A Ga atom (bonded to 4 O; 3.44 Å from the defect) at interstitial H (charge -1; as a hydroxyl; nearest metals Ga at 2.3 Å, Zn at 2.4 Å, In at 3.0 Å, Ga at 3.1 Å and In at 3.1 Å) in amorphous In-Ga-Zn-O (In:Ga:Zn = 1:1:2) was studied in r2SCAN meta-GGA (remark: not checked against measurements; a learned potential made the glass; it may ionize in a larger cell; metals trap two of the electrons, and in HSE06 such forms are almost never as stable as charge +1; without the cell's charged background, about 0.2 eV higher per unit of positive charge; with the core hole its sign may differ), where its initial-state Ga 1s binding-energy shift (relative to its element's mean in the defect-free film) equals 0.17 eV and its initial-state Ga 1s binding-energy shift (relative to the same atom without the defect) equals -0.12 eV.
As on the Si site of a Si dangling bond with back bonds to two C and one N, near the interface of nitrided SiO2 on (11-20) 4H-SiC (0.7 Å on the 4H-SiC side of interface 2) was studied in HSE06 hybrid DFT (remark: one site in one model), where its net spin moment (charge state +1) equals 1 μB, its length of the As atom's shortest bond, to N (charge state +1) equals 1.839 Å, its intrinsic atomic orbital (IAO) charge of the As atom (charge state +1) equals 1.02 e and its largest Hirshfeld spin of one atom, on As (charge state +1) equals 0.44 μB.
Within r2SCAN+rVV10, SiMe3(NHSiMe3) adsorbed on a free monolayer of WS2 (not dissociated, surface concentration 0.72E14 cm-2) (remark: not checked against measurements) is found to have an adsorption energy (negative if bound) of -0.52 eV.
Within optB88-vdW//rev-vdW-DF2, the reaction SiI* → I* + Si* on Si-terminated Mo5Si3(110) (remark: not checked against measurements) is found to have a reaction energy (each species adsorbed separately) of -0.33 eV.
The recoil ejection of Hf from the surface of m-HfO2(-111) (bare, then O exchanged for 2 Cl, 3.1/nm²) (outward normal recoil of Hf (4 Hf-O, 2 Hf-Cl surface bonds, depth 2.33 Å below the top atom), cell area 1.31 nm², 0 K) was studied in HSE06 on r2SCAN geometries (remark: not checked against measurements), where its frozen-atom removal energy (to take neutral Hf far away with every atom frozen) equals 23.50 eV.
Within transition-state theory on RPBE with r2SCAN+rVV10's prefactor, an isolated Al adatom at the A-type step (square microfacet) of Zn(0001) (remark: the same calculation in r2SCAN+rVV10 missed its lab check on barriers; the adatom is metastable, as it's lower once it enters or rearranges the surface) is found to have a rate per path of hopping along the step's foot (25 °C) of 8.2e+09 s⁻¹, a rate per path of hopping along the step's foot (100 °C) of 2.9e+10 s⁻¹ and a rate per path of hopping along the step's foot (250 °C) of 1.2e+11 s⁻¹.
The reaction F(g) → F(surface) on initially bare Si(100), with buckled dimers (p(2×2)), after adsorbing 13.5 F per nm² (1.18 nm² cell) was studied in rev-vdW-DF2//r2SCAN+rVV10 (remark: r2SCAN+rVV10 missed its lab check on metals; a rebuilt layer, which a real surface needn't reach), where its mean reaction energy (from zero up to this coverage) equals -5.46 eV.
Within RPBE on r2SCAN geometries, Mo on Hf's site at the coherent twin boundary through the cations on (111) in HfN in Fm-3m (remark: not checked against measurements; the reference site may not be converged) is found to have a segregation energy (on the site nearest the fault plane, negative if bound) of 0.501 eV and a segregation energy (on the lowest site near the fault, negative if bound) of 0.078 eV.
Si–H bond scission by HF(aq) in the SiH(SiH3)2–H cluster model of Si (1 M etchant, 4 more waters treated explicitly, associative channel) was studied in DLPNO-CCSD(T)/CBS//B3LYP-D4 plus ωB97M-V/SMD solvation (remark: this method missed its lab check; no saddle was found, so a constrained structure stands in for it), where its Gibbs energy of the first transition state relative to the separated reactants (Si-F forms, 25 °C) equals 92.6 kJ/mol.
Within LAK on r2SCAN geometries, an O atom (bonded to 2 In and 2 Ga; 3.32 Å from the defect) at an O vacancy (charge +2; the missing O was bonded to 1 In and 2 Ga; nearest metals Ga at 2.5 Å, In at 2.7 Å, In at 3.4 Å, Ga at 3.6 Å and Ga at 3.7 Å) in a-InGaO (In:Ga = 1:5) (remark: such values missed their lab check; a learned potential made the glass; includes a lasting rearrangement of the glass) is found to have a quadrupole coupling C_Q of ¹⁷O of 2.57 MHz.
A germanium atom occupying a zirconium lattice site paired with a lanthanum atom occupying a zirconium lattice site in monoclinic ZrO2 (charge 0, spin 1/2, about C1 symmetry, nucleus: Zr with 7 O at 2.02 to 2.37 Å, 2.13 Å from the atom with the most spin) was studied in r2SCAN on HSE06 geometries (remark: a lower, rearranged state exists; the isotropic part lacks core polarization; in a test radical the isotropic part was over 25% off the all-electron value), where its axial ⁹¹Zr hyperfine coupling b (A∥ = a + 2b) equals -0.68 MHz.
Within r2SCAN+rVV10, the reaction GeH3CH3(g) → GeH2CH3* + H* (dissociative adsorption) at the two atoms of one dimer (bare Ge and bare Ge) on clean Ge(001)-(2×1) (slab model with a 2.56 nm² lateral cell) is found to have a Ge-Ge distance at the transition state (a bond that the reaction forms) of 2.89 Å, a H-Ge distance at the transition state (a bond that the reaction forms) of 1.66 Å, a Ge-H distance at the transition state (a bond that the reaction breaks) of 1.88 Å and a lower bound on the transition state's imaginary frequency of 252 cm-1.
The band of the bend of OH bonded to Si (mixed with the Si-O stretch of OH bonded to Si; the higher in wavenumber of 2 such; one mode per cell) at the reacting site after the step O-HfCl3* + HCOOH → O-HfCl2(O2CH)* + HCl (earlier: HfCl4 binds at O-H and loses Cl as HCl) on OH-terminated α-cristobalite SiO2(101) with 4.9 single Si-OH groups per nm² (computational cell 1.6 nm² in area) was studied in r2SCAN+rVV10 (remark: such values missed their lab check in r2SCAN+rVV10; the product may have lower forms), where its harmonic wavenumber equals 1004 cm-1.
polar orthorhombic (Pca21) Hf0.5Zr0.5O2 with Ag on 6.25% of the cation sites and compensating vacancies on 4.69% of the O sites (stress-free, one quasi-random Hf15Zr15Ag2O61 cell, uniform polarization reversal with oxygen crossing the cation planes, through Pbcm) was studied in HSE06 on r2SCAN+rVV10 geometries (remark: not checked against measurements), where its switching barrier equals 191.4 meV per formula unit.
Within r2SCAN+rVV10, an NbOI2-type monolayer of NbOI2 (at +4% biaxial strain, in a form with the cell's two metals shifted opposite ways, on the polar form's lattice) (remark: not checked against measurements) is found to have an energy relative to the polar form of 16.93 meV per 8-atom cell.
Within r2SCAN meta-GGA, Ir migration by the interstitial mechanism in TaSi2 in P6222 (remark: not checked against measurements) is found to have a migration barrier (along [100]) of 2.05 eV, a migration barrier (in all three dimensions) of 2.38 eV and a solution energy at the highest saddle (against bulk Ir) of 4.65 eV.
Within ωB97M-V/C-PCM//B3LYP-D4 with no outer waters, the reaction of [Hf(OH)2(H2O)6]²⁺ with C6H6O in water to give [Hf(C6H5O)(OH)(H2O)6]²⁺ and H2O (ligand, in any protonation state: phenolate) (remark: not checked against measurements, and ωB97M-V/SMD's mean absolute error on binding constants is 9.3 log units) is found to have a log10 of the equilibrium constant at 25 °C of 1.4.
Experiment gives CdTe (F-43m) a defect level above the valence band of 0.15 eV (for Cu, acceptor, photoluminescence). Cu on Cd's site in zinc-blende CdTe in F-43m (net spin 1 μB at charge 0 and 0 μB at charge -1) was studied in HSE06 hybrid DFT, where its transition level above valence band (0/-1) equals 0.22 eV and its transition level below conduction band (0/-1) equals 1.29 eV.
Within rev-vdW-DF2, the reaction HCOOH* → HCOO* + H* on Mo(110) precovered with 2.7 N(CH3)2 per nm² (1.12 nm² cell) (remark: this method missed its lab check on clean surfaces' barriers) is found to have an activation barrier from the adsorbed reactant of 0.36 eV, a reverse activation barrier from the separately adsorbed products of 1.78 eV and an energy of the transition state less that on the clean surface, both relative to the gas of -0.12 eV.
Within PBEsol on rescaled r2SCAN geometries (VASP), P on Se's site at the I2 stacking fault on (0001) in Cd1 Se1 in P63mc (in the q = -1 charge state) (remark: not checked against measurements; uncertain by about 0.01 eV from the potential step across the fault) is found to have a segregation energy (on the site nearest the fault plane, negative if bound, from the side of the polar fault on which the guest's energy is lower) of 0.013 eV and a segregation energy (on the lowest site near the fault, negative if bound, from the side of the polar fault on which the guest's energy is lower) of -0.003 eV.
Within r2SCAN meta-GGA, a calcium atom occupying a silicon lattice site in Nb1 Si2 in P6222 (chemical-potential range limited by precipitation of the pure elements or by vacancies forming spontaneously, without other compounds as competing phases) (remark: not checked against measurements) is found to have a solution energy (Nb-rich, Ca from bulk Ca) of 2.56 eV and a solution energy (Si-rich, Ca from bulk Ca) of 3.36 eV.
The reaction AlMe3 → AlMe2* + Me* (dissociative adsorption) on bare rutile TiO2(110) (1.15 nm² cell) was studied in RPBE//r2SCAN+rVV10 (remark: not checked against measurements; sensitive to the slab's thickness), where its adsorption energy before reaction (negative if bound) equals -0.06 eV and its reaction energy (from the separated reactants to the product, at the best site found) equals -0.78 eV.
the reaction Rh(MeCp)* + O* → Rh(cyclo[C(CH2)CHCHCHCH])* + OH* on Rh(100) was studied in harmonic transition-state theory on optB88-vdW//rev-vdW-DF2 (remark: the same calculation in rev-vdW-DF2 missed its lab check on barriers; a ligand is bound by another atom than usual; an adsorbate's ring lies on the surface, and has nearly left its metal; the barrier may be far too high, as the path may not begin at the reactant's lowest pose), where its log10 of the forward rate constant in s⁻¹ (200 °C, per site at unit coverages) equals 2.2, its log10 of the forward rate constant in s⁻¹ (300 °C, per site at unit coverages) equals 3.9 and its log10 of the forward rate constant in s⁻¹ (400 °C, per site at unit coverages) equals 5.2.
Within rev-vdW-DF2, the band of the torsion of OH bonded to Si (one mode per cell) at the reacting site after the step O-Si(SiCl3)Cl2* + H2O → O-Si(SiCl3)Cl(OH)* + HCl (earlier: Si2Cl6 binds at O-H and loses Cl as HCl; SiCl3 = trichlorosilyl) on amorphous InGaZnO4 with 6.9 OH per nm² (1.2 nm² cell) (remark: not checked against measurements; one small patch, and a learned potential made the glass; the product may have lower forms) is found to have an infrared intensity (per cell, field normal to the surface) of 2.1 km/mol.